DFT results

| crystal | case | functional | remark | log10 of the net rate per site in s⁻¹, ignoring competing reactions (150 °C) | log10 of the net rate per site in s⁻¹, ignoring competing reactions (250 °C) | log10 of the net rate per site in s⁻¹, ignoring competing reactions (350 °C) |
|---|---|---|---|---|---|---|
| amorphous SiO$_{2}$ with 4.1 OH per 100 Å² of surface | reaction O-H* + Ru(PhEt)(Et-chd) → O-Ru(PhEt)(Et-chd·H)* (Ru(PhEt)(Et-chd) = (1-ethyl-1,4-cyclohexadiene)(ethylbenzene)ruthenium) at a full inhibitor layer of butylphosphonic acid (bound by BuPO3H2 + OH* → PC4H10O3* + H2O; 3.4 per nm²), less one molecule per cell,, 1.45 nm² surface unit cell, gas-phase pressure of 10 Pa | transition-state theory on HSE06-D3(BJ)//r2SCAN+rVV10 | not checked against measurements; a spectator ligand has slipped on or left its metal; an unconfirmed saddle; one patch of a glass that a learned potential made; the product can fall back, so it assumes a further step that takes 1 s; the slab has a lower form; with estimated vibrations | -29.3 | -26.9 | -25.2 |